Calculated properties

Nd2MgSb4 in P-4m2, No. 115 | r²SCAN+rVV10 | modulus of rigidity: 32 GPa | E-modulus: 81 GPa
SrZr5O11 in Cmcm | r2SCAN | modulus of rigidity: 61 GPa | E-modulus: 162 GPa
LiCd2InSe4 in Cm, No. 8 | r2SCAN | modulus of rigidity: 15 GPa | E-modulus: 39 GPa
Ba3Cu4As4 in C2/m | r2SCAN | modulus of rigidity: 29 GPa | E-modulus: 72 GPa
BaTe2O6 in Cmcm | r2SCAN | modulus of rigidity: 38 GPa | E-modulus: 100 GPa
Y4SnTe3 in Cmmm, No. 65 | LDA | modulus of rigidity: 37 GPa | E-modulus: 93 GPa
Ti4ZnGa5 in P4/m, No. 83 | r2SCAN | modulus of rigidity: 79 GPa | E-modulus: 194 GPa
RaCuZnF7 in P21/c, No. 14 | r²SCAN+U | modulus of rigidity: 31 GPa | E-modulus: 80 GPa
Li2VF5 in C2/c, No. 15 | r²SCAN+U | modulus of rigidity: 30 GPa | E-modulus: 77 GPa
La3Mg7In4 in C2/m | r²SCAN+rVV10 | modulus of rigidity: 31 GPa | E-modulus: 76 GPa
Cu2Zn3(PO4)4 in P1, No. 1 | r²SCAN+U | modulus of rigidity: 31 GPa | E-modulus: 79 GPa
stannite CuZn2InS4 in I-42m | r²SCAN+rVV10 | modulus of rigidity: 31 GPa | E-modulus: 82 GPa
Sc3Co2Ga9 in Immm, No. 71 | r2SCAN | modulus of rigidity: 70 GPa | E-modulus: 172 GPa
CuCd2InS4 in I-42m, No. 121 | PBEsol | modulus of rigidity: 22 GPa | E-modulus: 59 GPa
YIrSi in Pnma, No. 62 | r2SCAN | modulus of rigidity: 81 GPa | E-modulus: 205 GPa
Nb2Te in P4/nmm | r²SCAN+D4 | modulus of rigidity: 33 GPa | E-modulus: 84 GPa